reaction MoHCp(CO)3* → MoHCp(CO)2* + CO* on Mo(110) precovered with 11.4 H per nm², 1.75 nm² cell | r2SCAN+rVV10//rev-vdW-DF2 (remark: the same calculation in rev-vdW-DF2 missed its lab check on clean surfaces' barriers; it may split as it lands; the saddle has no imaginary mode on a rigid slab; DFT didn't follow the whole path; the saddle is mainly another motion than the bond's breaking) | activation barrier from the adsorbed reactant 0.05 eV